DFT results

r2SCAN meta-GGA predicts that H(i) in Ir (iridium) (Fm-3m) (energetically preferred site, H with 6 neighboring Ir) has a H vibrational energy ħω (lowest of three modes, frozen host lattice) of 57 meV, a ħω_2 of H in the frozen host (ω1 ≤ ω2 ≤ ω3) of 57 meV and a ħω_max of the three H modes (fixed host) of 57 meV.
r2SCAN meta-GGA gives interstitial H in Ni3Si (Pm-3m) (most stable site, H next to 6 Ni) a H vibrational energy ħω (lowest of three modes, frozen host lattice) of 126 meV, a ħω_2 of H in the frozen host (ω1 ≤ ω2 ≤ ω3) of 126 meV and a ħω_max of the three H modes (fixed host) of 126 meV.
r2SCAN meta-GGA predicts that H migration by the interstitial mechanism in Hf (P63/mmc) (at the highest saddle for diffusion in three dimensions, H next to 3 Hf) has a vibrational quantum of H for the lower of two modes orthogonal to the reaction coordinate (rigid host) of 194 meV and a ħω of H (stiffer of two modes perpendicular to the path, fixed host) of 199 meV.
r2SCAN meta-GGA gives H(i) in TiAl3 (titanium trialuminide) (I4/mmm) (lowest-energy site, H coordinated by 1 Ti and 4 Al) a H vibrational energy ħω (lowest of three modes, frozen host lattice) of 80 meV, a ħω_2 of H in the frozen host (ω1 ≤ ω2 ≤ ω3) of 80 meV and a ħω_max of the three H modes (fixed host) of 186 meV.
r2SCAN meta-GGA predicts that H migration by the interstitial mechanism in CuAl2 (I4/mcm) (at the highest saddle for diffusion in three dimensions, H next to 4 Al and 1 Cu) has a vibrational quantum of H for the lower of two modes orthogonal to the reaction coordinate (rigid host) of 84 meV and a ħω of H (stiffer of two modes perpendicular to the path, fixed host) of 132 meV.
r2SCAN meta-GGA predicts that H migration by the interstitial mechanism in NbAl3 (I4/mmm) (at the highest saddle for diffusion in three dimensions, H next to 2 Al) has a vibrational quantum of H for the lower of two modes orthogonal to the reaction coordinate (rigid host) of 92 meV and a ħω of H (stiffer of two modes perpendicular to the path, fixed host) of 244 meV.
r2SCAN meta-GGA predicts that H trapped at a vacancy of Sc in ScAl (Pm-3m) (H coordinated by 2 Al and 3 Sc) has a H vibrational energy ħω (lowest of three modes, frozen host lattice) of 76 meV, a ħω_2 of H in the frozen host (ω1 ≤ ω2 ≤ ω3) of 117 meV and a ħω_max of the three H modes (fixed host) of 133 meV.
r2SCAN meta-GGA predicts that H interstitial migration in TiSi (titanium monosilicide) (Pnma) (highest saddle point on the [010] migration path, H adjacent to 1 Si and 2 Ti) has a vibrational quantum of H for the lower of two modes orthogonal to the reaction coordinate (rigid host) of 120 meV and a ħω of H (stiffer of two modes perpendicular to the path, fixed host) of 269 meV.
r2SCAN meta-GGA predicts that H trapped at a vacancy of Ru in RuTi (Pm-3m) (H coordinated by 1 Ru and 4 Ti) has a H vibrational energy ħω (lowest of three modes, frozen host lattice) of 102 meV, a ħω_2 of H in the frozen host (ω1 ≤ ω2 ≤ ω3) of 102 meV and a ħω_max of the three H modes (fixed host) of 191 meV.
r2SCAN meta-GGA gives H interstitial migration in Os (osmium) (P6_3/mmc) (highest TS for [001] diffusion, H–Os coordination number 3) a vibrational quantum of H for the lower of two modes orthogonal to the reaction coordinate (rigid host) of 238 meV and a ħω of H (stiffer of two modes perpendicular to the path, fixed host) of 238 meV.
RPBE predicts that H interstitial migration in Ni (nickel) (Fm-3m) (FM, at the highest saddle point for 3D diffusion, H coordinated by 3 Ni) has a vibrational quantum of H for the lower of two modes orthogonal to the reaction coordinate (rigid host) of 191 meV and a ħω of H (stiffer of two modes perpendicular to the path, fixed host) of 191 meV.
r2SCAN meta-GGA predicts that H trapped at a vacancy of Ni in Ni3Al (trinickel aluminide) (Pm-3m) (H adjacent to 5 Ni) (remark: run without spin, though r2SCAN would give the crystal moments) has a H vibrational energy ħω (lowest of three modes, frozen host lattice) of 82 meV, a ħω_2 of H in the frozen host (ω1 ≤ ω2 ≤ ω3) of 117 meV and a ħω_max of the three H modes (fixed host) of 117 meV.
r2SCAN meta-GGA gives interstitial H in TiAlN2 (I41/amd) (most stable site, H next to 2 Ti and 4 N and 2 Al) a H vibrational energy ħω (lowest of three modes, frozen host lattice) of 148 meV, a ħω_2 of H in the frozen host (ω1 ≤ ω2 ≤ ω3) of 181 meV and a ħω_max of the three H modes (fixed host) of 230 meV.
r2SCAN meta-GGA gives H trapped at a vacancy of N in V2N (divanadium nitride) (P-31m) (lowest-energy N site, H coordinated to 6 V) a H vibrational energy ħω (lowest of three modes, frozen host lattice) of 117 meV, a ħω_2 of H in the frozen host (ω1 ≤ ω2 ≤ ω3) of 124 meV and a ħω_max of the three H modes (fixed host) of 124 meV.
r2SCAN meta-GGA gives H interstitial migration in NbN (niobium nitride) (P-6m2) (highest TS for [001] diffusion, H–N coordination number 1) a vibrational quantum of H for the lower of two modes orthogonal to the reaction coordinate (rigid host) of 137 meV and a ħω of H (stiffer of two modes perpendicular to the path, fixed host) of 280 meV.
r2SCAN meta-GGA predicts that H interstitial migration in Pt (platinum) (Fm-3m) (H in 6-fold Pt coordination at the rate-determining saddle point for three-dimensional diffusion) (remark: run without spin, though r2SCAN would give the crystal moments) has a vibrational quantum of H for the lower of two modes orthogonal to the reaction coordinate (rigid host) of 86 meV and a ħω of H (stiffer of two modes perpendicular to the path, fixed host) of 100 meV.
RPBE predicts that H interstitial migration in Co (cobalt) (P6_3/mmc) (FM, at the highest saddle point for 3D diffusion, H coordinated by 3 Co) has a vibrational quantum of H for the lower of two modes orthogonal to the reaction coordinate (rigid host) of 201 meV and a ħω of H (stiffer of two modes perpendicular to the path, fixed host) of 201 meV.
r2SCAN meta-GGA gives H trapped at a vacancy of C in ZrC (Fm-3m) (H next to 6 Zr) a H vibrational energy ħω (lowest of three modes, frozen host lattice) of 92 meV, a ħω_2 of H in the frozen host (ω1 ≤ ω2 ≤ ω3) of 92 meV and a ħω_max of the three H modes (fixed host) of 92 meV.
r2SCAN meta-GGA gives H interstitial migration in V2AlC (vanadium aluminum carbide) (P6_3/mmc) ((001) in-plane diffusion, highest-lying saddle configuration, hydrogen neighboured by 1 Al and 2 V) a vibrational quantum of H for the lower of two modes orthogonal to the reaction coordinate (rigid host) of 212 meV and a ħω of H (stiffer of two modes perpendicular to the path, fixed host) of 227 meV.
r2SCAN meta-GGA predicts that H(i) in AuAl2 (purple plague) (Fm-3m) (lowest-energy site, H coordinated by 1 Au and 2 Al) has a H vibrational energy ħω (lowest of three modes, frozen host lattice) of 50 meV, a ħω_2 of H in the frozen host (ω1 ≤ ω2 ≤ ω3) of 155 meV and a ħω_max of the three H modes (fixed host) of 155 meV.